Simulation summary

HfSc2N2 (space group Immm); HSE06; calculated bandgap energy 0.0 eV
SO3 (space group P21/c), under biaxial strain of +3% in the (010) plane, other dimensions fixed; GW (G0W0@HSE06); calculated bandgap energy 9.8 eV